Crystal & Symmetry & Case & Method & Result \\
\hline
Ni3CuZn4 & I4/mmm, tetragonal & - & r2SCAN meta-GGA & bulk modulus 162 GPa \\
V5B6(111) surface & Cmmm, orthorhombic & - & r2SCAN meta-GGA & work function 4.64 eV \\
BeAl4As4Te & Imm2, orthorhombic & - & r2SCAN meta-GGA & formation energy -0.58 eV/atom \\
Ba4Zr3O8Se2 & I4/mmm & - & r2SCAN meta-GGA & bulk modulus 96 GPa \\
Cu3Ni2SbO6(001) surface & C2/m, monoclinic & on: cation & r2SCAN+U & adsorption energy of CO on a metal or metalloid ion -2.25 eV \\
BaMgTe2 & Pnma & - & r2SCAN+rVV10 & bulk modulus 31 GPa \\
Lu7HfW11SbO48 & P1, triclinic & - & r2SCAN meta-GGA & density 5.29 g/cm³; energy above competing phases 28 meV/atom; cohesive energy 6.64 eV/atom \\
KNaNi2Rh2AlSi3 & P4/nmm, tetragonal & - & r2SCAN+rVV10 & density 4.53 g/cm³; energy above competing phases 129 meV/atom; cohesive energy 4.64 eV/atom; states at Fermi level 0.41 per eV per atom \\
Ag2MgGeO4 & C2/m, monoclinic & - & r2SCAN meta-GGA & magnetic moment 0.00 μB/atom \\
ScAlB2O6 & C2/c, monoclinic & - & r2SCAN meta-GGA & volume 8.1 Å³/atom \\
AuBe5-type ZrCu5 & - & - & r2SCAN meta-GGA & shear modulus 66 GPa; Young's modulus 173 GPa \\
BiInSe2(10-2) surface & P21/m, monoclinic & - & r2SCAN+rVV10 & surface energy 0.32 J/m2 \\
KAu5 & P6/mmm, hexagonal & - & DFT (PBEsol) & mean energy of a set of vacancies 0.76 eV \\
Sc6AsTe7I7 & R32, rhombohedral & - & r2SCAN+D4 & formation energy -1.25 eV/atom \\
bismuth indate (BiInO3) & R3c, rhombohedral & - & r2SCAN meta-GGA & density 8.52 g/cm³; energy above competing phases 31 meV/atom; cohesive energy 4.18 eV/atom \\
Ag2GeTeS2 & Imm2, orthorhombic & P substitutional on S & r2SCAN+rVV10, against HSE06's band edges & defect's deepest level, from the nearer band edge 0.40 eV; defect's donor level, below the conduction-band bottom 0.87 eV; defect's acceptor level, above the valence-band top 0.58 eV; defect's classical barrier to capture 0.50 eV; peak energy of the acceptor's emission 0.47 eV \\